Computed values

* Ba2CeN2 (space group P4/nmm, #129): r2SCAN+rVV10 calculated direct band gap 0.14 eV
* Ta9N4(10-12) slab (space group R-3m, #166): r2SCAN surface energy σ 2.9 J/m2
* Ni4Sn3 (space group Pm, #6): r2SCAN calculated E_gap 0.0 eV
* HgMo4S8 (space group Cmc21, #36): r2SCAN heat of formation -0.9 eV atom⁻¹
* AgZn2AlTe4 (space group I-42m, #121): G0W0 with spin-orbit coupling calculated E_gap 2.1 eV
* Y2Ge3O9 (space group P63/m), carriers: electrons: HSE06 min[E_CB2(k) − E_CB1(k)] for k near the CBM (HSE06, up to 5 eV) 1.25 eV
* Ni2Ga3 (space group P3m1, #156): r2SCAN heat of formation -0.4 eV atom⁻¹
* LuScO3 (space group P63cm): r2SCAN0 average volume per atom 13 Å^3/atom
* LiFeIr2 (space group I4/mmm, #139), without spin polarization: r2SCAN mass per unit volume 15.13 g/cm^3, cohesive energy Ec 4.89 eV atom⁻¹, DOS at EF 1.453 per eV per atom
* Dy3(SeO3)4F (space group P63mc, #186): TASK (remark: 4f levels left out) calculated direct–fundamental bandgap difference (TASK) 0.01 eV
* ScNbN(111) slab (space group P4/nmm, #129): r2SCAN surface energy σ 1.7 J/m2
* inverse spinel copper(II) gallate (space group P4122, #91): HSE06 heat of formation -1.6 eV atom⁻¹ [lab value: CuGa2O4 (Fd-3m): formation enthalpy = -1228 kJ/mol (298 K)]
* K2Pd3S4 (space group Fmmm, #69): HSE06 calculated E_gap 2.0 eV
* rocksalt scandium monosulphide(100) slab (space group Fm-3m, #225): r2SCAN+rVV10 work function 2.8 eV
* Ti2GeO6 (space group Ibam, #72): HSEsol heat of formation -2.7 eV atom⁻¹
* RbKSi2 (space group P-42c, #112): r2SCAN average volume per atom 33 Å^3/atom